Task: estimate the PBE+D3 result for a 2D form of monoclinic BiSbTe$_3$ (P2/m) (2-layer).
Answer: CBM depth below vacuum 4.3 eV

When ZrO2 (phase not stated) is measured, the electron affinity is 2.07 eV.
Task: estimate the PBEsol result for an orthorhombic ZrO$_2$(100) slab (Pca2$_1$) (10.5 Å thin film).
Answer: CBM depth below vacuum 3.8 eV

When Sb2Se3 (Pnma) is measured, the electron affinity is 4.15 eV.
Q: What does PBEsol+D3 give for a 2D form of orthorhombic Sb$_2$Se$_3$ (Pnma) (1-layer slab)?
A: The CBM depth below vacuum is 4.3 eV.

Q: What does MS2 give for a wurtzite SiGe(11$\bar{2}$0) slab (P6$_3$mc) (11.9 Å film with H-terminated surfaces)?
A: The CBM depth below vacuum is 3.2 eV.

Q: What does PBE give for a cubic Mg$_2$Si(110) slab (Fm$\bar{3}$m) (9.0 Å thin film)?
A: The CBM depth below vacuum is 3.3 eV.

In experiments on Nb2O5 (phase not stated), the electron affinity is 4.33 eV.
Q: What does PBEsol give for an orthorhombic Nb$_2$O$_5$(010) slab (Pmmn) (19.3 Å thin film)?
A: The CBM depth below vacuum is 4.7 eV.

In experiments on SnO (P4/nmm), the electron affinity is 3.8 eV (printed film about 4 nm thick, UPS).
Task: estimate the LDA result for a sheet of α-SnO (P4/nmm) (2 layers).
Answer: CBM depth below vacuum 3.8 eV

Task: estimate the r2SCAN result for a monoclinic HfZrO$_4$(010) slab (P2$_1$/c) (9.8 Å thin film).
Answer: CBM depth below vacuum 3.5 eV

Task: estimate the PBE result for an In atom occupying a Ga lattice site ($\mathrm{In_{Ga}}$) in a sheet of GaS (1 out of 18).
Answer: CBM depth below vacuum 4.0 eV

Task: estimate the HSE06@PBE result for a 2D form of SnSb$_2$Te$_4$.
Answer: CBM depth below vacuum 4.2 eV

Task: estimate the PBE+D3(BJ) result for a 2D form of monoclinic BiSb$_3$S$_3$Te$_3$ (Cm) (2-layer) (remark: doubtful).
Answer: CBM depth below vacuum 4.1 eV

Task: estimate the RPBE result for the (11-20) surface of MgGeN2 (P3m1) (9.6 Å film).
Answer: CBM depth below vacuum 3.6 eV

When CdSe (P63mc) is measured, the electron affinity is 4.95 eV (approximate value).
Task: estimate the PBEsol+D3(BJ) result for the (110) surface of zinc-blende CdSe (F-43m) (8.6 Å film).
Answer: CBM depth below vacuum 4.4 eV

Q: What does PBEsol give for the (001) surface plane of neighborite (NaMgF$_3$) (10.7 Å thin film)?
A: The CBM depth below vacuum is 2.1 eV.

Task: estimate the PBEsol result for a 2D form of GaSe.
Answer: CBM depth below vacuum 3.8 eV

Task: estimate the rev-vdW-DF2 result for a 2D form of orthorhombic Ge$_2$SSe (Pmc2$_1$) (1-layer slab).
Answer: CBM depth below vacuum 3.5 eV

Q: What does HSE06@PBE give for an orthorhombic Bi$_2$Se$_3$(010) slab (Pnma) (8.2 Å thin film)?
A: The CBM depth below vacuum is 4.1 eV.

Q: What does PBE give for a trigonal In$_3$AlN$_4$(11$\bar{2}$0) slab (P3m1) (5.1 Å thin film)?
A: The CBM depth below vacuum is 4.7 eV.

Task: estimate the PBEsol result for the (110) surface of MgCdTe2 (I-42d) (9.1 Å film).
Answer: CBM depth below vacuum 3.6 eV

Q: What does PBE+D3(BJ) give for a rhombohedral InAlSbBi(11$\bar{2}$0) slab (R3m) (4.6 Å thin film)?
A: The CBM depth below vacuum is 3.4 eV.

Task: estimate the HSE06 result for a (11$\bar{2}$0)-oriented film of SrCd$_2$Sb$_2$ (~9 Å thick, outermost Sb replaced by P).
Answer: CBM depth below vacuum 2.8 eV

Q: What does rev-vdW-DF2 give for a sheet of GeBiSbTe4 (R3m) (2 layers) (remark: doubtful)?
A: The CBM depth below vacuum is 4.4 eV.

Task: estimate the PBE+D3(BJ) result for a (10$\bar{1}$1)-oriented film of CaZn$_2$Sb$_2$ (thickness ≈ 14 Å).
Answer: CBM depth below vacuum 3.6 eV

Q: What does PBEsol+D3(BJ) give for a monoclinic Al$_2$B$_2$As$_3$Sb(010) slab (Cm) (3.7 Å thin film)?
A: The CBM depth below vacuum is 3.9 eV.